When BiScSe3 (space group P21/m) is calculated with HSE, the calculated Eg is 1.5 eV.
When NbFe3Ni12 (space group P4/mmm) is calculated with r²SCAN, the calculated Eg is 0.0 eV.
When MgAl2SiN4 (space group I-42m) is calculated with HSE, the calculated Eg is 4.5 eV.
We ran HSE on ZrMo2O8 (space group Pmn21) and found that its calculated Eg is 4.6 eV.